Task: estimate the PBE result for NiWO4 (P2/c).
Answer: shortest interatomic distance 1.828 Å

Task: estimate the PBEsol result for the TiCrC2 (11-20) surface (R-3m) (5.9 Å film) (remark: doubtful).
Answer: density of states within about 0.2 eV of the Fermi energy 0.582 states/eV per atom

Experiment gives InP (phase not stated) an ionisation energy of 5.69 eV (photothreshold).
Q: What does PBEsol+D3(BJ) give for the wurtzite InP (10-10) surface (P63mc) (14.6 Å film)?
A: The IP is 5.17 eV.

Experiment gives InSb (F-43m) an ionisation energy of 4.77 eV (photothreshold).
Task: estimate the r2SCAN result for the wurtzite InSb (11-20) surface (4.6 Å film).
Answer: IP 5.23 eV

Experiment gives LiCl (Fm-3m) a band gap of 9.4 eV (rock salt, mostly low-temperature values).
Q: What does PBE+D3(BJ) give for rock-salt LiCl?
A: The theoretical smallest valence-to-conduction band gap at the same k-point is 6.662 eV.

Task: estimate the PBEsol result for the Cu2SnBi (11-20) surface (P-6m2) (4.2 Å film).
Answer: specific surface energy 0.72 J/m^2

Task: estimate the AM05 result for Co substituting for Pd (next to 4 Ni and 8 Pd) in Pd3Ni5 (Pm) (16.7% Co).
Answer: density of states within about 0.4 eV of the Fermi energy 1.587 states/eV per atom, spin polarization around the Fermi energy -67.69 %, net μ_spin per cell 10.1 μ_B and maximum site-projected spin moment 1.898 μ_B

Task: estimate the PBE+D3(BJ) result for a two-dimensional structure of ordered Hf0.5Ti0.5SSe (Pm) (1 layer).
Answer: E_vac − E_F 5.42 eV